{"formula": "monoclinic V₄Rh", "sg": "C2/m", "xc": "BEEF-vdW", "enthalpy of formation [eV per atom]": -0.21}
{"formula": "hexagonal LaPd₂Ag₃", "sg": "P6/mmm", "xc": "HSE06", "enthalpy of formation [eV per atom]": -0.48}
{"formula": "orthorhombic TiMoN₂", "sg": "Pmmn", "xc": "PET-OMat-S (machine-learned potential)", "enthalpy of formation [eV per atom]": -1.06}
{"formula": "monoclinic BiTeSe", "sg": "C2/m", "xc": "MS-B86bl", "enthalpy of formation [eV per atom]": -0.17}
{"formula": "β-aluminum titanate", "sg": "Cmcm", "experiment": "formation enthalpy = -2625.5 kJ/mol (298 K)", "xc": "HSE06", "remark": "doubtful: it includes the strain energy of another functional's geometry", "enthalpy of formation [eV per atom]": -3.16}
{"formula": "hexagonal manganese carbodiimide (MnCN₂)", "sg": "P-6m2", "xc": "LDA", "remark": "doubtful: it includes the strain energy of another functional's geometry", "enthalpy of formation [eV per atom]": -0.21}
{"formula": "trigonal HfSn₂SSe₅", "sg": "P3m1", "xc": "rVV10", "enthalpy of formation [eV per atom]": -0.68}
{"formula": "tetragonal NaCaAsO₄", "sg": "I-4", "xc": "r2SCAN", "enthalpy of formation [eV per atom]": -2.21}
{"formula": "tetragonal RbK₄CuO₂Se", "sg": "P4/mmm", "xc": "r2SCAN+D4", "enthalpy of formation [eV per atom]": -1.23}
{"formula": "orthorhombic ordered Sc₀.₅Al₀.₅N", "sg": "Pmc2₁", "xc": "PBEsol", "enthalpy of formation [eV per atom]": -1.60}
{"formula": "tetragonal NbTiPd₂Cu₂Al₂", "sg": "P-4m2", "xc": "vdW-DF-C09", "remark": "doubtful: it includes the strain energy of another functional's geometry", "enthalpy of formation [eV per atom]": -0.43}
{"formula": "W3VC2N2", "sg": "R-3m", "xc": "r2SCAN", "enthalpy of formation [eV per atom]": -0.10}
{"formula": "cubic NaAg₃HfSe₄", "sg": "P-43m", "xc": "SCAN", "enthalpy of formation [eV per atom]": -0.77}
{"formula": "trigonal ScAgTe₂", "sg": "P-3m1", "xc": "PBEsol", "enthalpy of formation [eV per atom]": -0.78}
{"formula": "tetragonal ScV₂Ga₄", "sg": "I4/mmm", "xc": "HSE06", "enthalpy of formation [eV per atom]": -0.49}
{"formula": "cubic Ba₂TlVO₆", "sg": "Fm-3m", "xc": "LDA", "remark": "doubtful: it includes the strain energy of another functional's geometry", "enthalpy of formation [eV per atom]": -2.51}
{"formula": "rhombohedral Sn₉C", "sg": "R3m", "xc": "r2SCAN+rVV10+SOC", "enthalpy of formation [eV per atom]": 0.38}
{"formula": "tetragonal SrMgAl₃", "sg": "I-4m2", "xc": "AM05+SOC", "remark": "doubtful: it includes the strain energy of another functional's geometry", "enthalpy of formation [eV per atom]": -0.14}
{"formula": "hexagonal ScTiRh", "sg": "P-62m", "xc": "PBEsol", "enthalpy of formation [eV per atom]": -0.59}
{"formula": "cubic IrIn₂", "sg": "Fm-3m", "xc": "N12", "enthalpy of formation [eV per atom]": -0.10}
{"formula": "rhombohedral CoNi₂Mn", "sg": "R-3m", "xc": "r2SCAN+rVV10", "remark": "doubtful: it includes the strain energy of another functional's geometry", "enthalpy of formation [eV per atom]": 0.03}
{"formula": "orthorhombic ordered In₀.₇₅Al₀.₂₅Sb", "sg": "Pmm2", "xc": "MACE-MPA-0 (machine-learned potential)", "enthalpy of formation [eV per atom]": -0.13}
{"formula": "tetragonal ZnInGaS₄", "sg": "I-4", "xc": "PET-OMAD-S (machine-learned potential)", "enthalpy of formation [eV per atom]": -0.70}
{"formula": "Pb4HgSe3Te2", "sg": "R3m", "xc": "HSE06", "enthalpy of formation [eV per atom]": -0.43}